DFT results

We ran LAK with a full core hole on r²SCAN geometries on an O atom (neighbours Ga at 1.95 Å (which has 5 O), In at 2.04 Å (6 O), In at 2.13 Å (6 O)) in amorphous-phase InGaZnO₄ (no defects, quench #8, broadening = 1 eV, energy calibrated to expt. ZnO peak) (remark: not checked against measurements; a learned potential made the glass) and found that its O K-edge XANES peak height (absolute cross section, peak 1 of 2) is 0.91 Mb and its oxygen K-edge photoabsorption cross section at peak 2 of 2 is 0.96 Mb.